DFT results

| Formula | Symmetry | System | Method | Remark | Result |
|---|---|---|---|---|---|
| SnSi13 | Imm2 | - | DFT-LDA | - | computed energy of the lowest unoccupied state relative to the highest occupied state 0.117 eV |
| YZn2Ge2 | Cmcm, No. 63 | (001) facet, 4.0 Å thin film | GGA-PBEsol | - | mean nearest-neighbour distance 2.515 Å; extent of the slab's atomic coordinates along the surface normal 3.458 Å; shortest interatomic distance d_min 2.410 Å |
| GaAl4P4As | Imm2 | - | r2SCAN meta-GGA | - | atomic volume 20.9 A^3/atom |
| NaZnAsO4 | I-4, No. 82 | antimony-for-zinc substitution (Sb_Zn), on 1 of 5 sublattice sites | HSE06 hybrid DFT | doubtful | computed widest gap in the density of states around EF 1.829 eV |
| ZrNb2MoS8 | P3m1, No. 156 | neutral molybdenum-on-sulfur antisite defect (Mo_S) (site 4 of 8), 36-atom supercell, referenced to the pure elements | rVV10 | doubtful: a label or description may not fit the structure that was computed | defect formation energy 3.60 eV |
| A15 V3Al | - | tin-for-aluminum substitution (Sn_Al), on 1 of 8 sublattice sites | r2SCAN meta-GGA | - | ΔE_sub 0.18 eV |
| HfIrCuAl | F-43m, No. 216 | zirconium-for-hafnium substitution (Zr_Hf), on 1 of 8 sublattice sites | r2SCAN meta-GGA | - | density of states within about 0.4 eV of the Fermi energy 0.539 states/eV per atom |
| NbSeTe | R3m, No. 160 | nanosheet, 2 layers thick | r²SCAN+SOC | - | density of states within about 0.2 eV of the Fermi energy 0.958 states/eV per atom |
| Ba2Cu3O5 | Cmmm, No. 65 | - | HSE06 hybrid DFT | doubtful: it includes the strain energy of another functional's geometry | formation enthalpy -1.34 eV per atom |
| HfZrIrW3 | R3m, No. 160 | - | GGA-PBEsol | - | polycrystalline transverse sound velocity 2.332 km s⁻¹; Debye temperature from elastic constants 300.0 K |
| Bi6S11I | Cm, No. 8 | far configuration | r²SCAN+D3(BJ) | - | unit-cell edge length a 16.08 Å; b-axis length 12.15 Å; lattice parameter c 11.69 Å; closest separation of the I atom pair 4.306 Å |
| L12 ScIr3 | Pm-3m | neutral Sc-on-Ir antisite, 32-atom cell, Sc-rich | PET-MAD-S 1.6 (machine-learned potential) | - | defect formation energy -1.42 eV |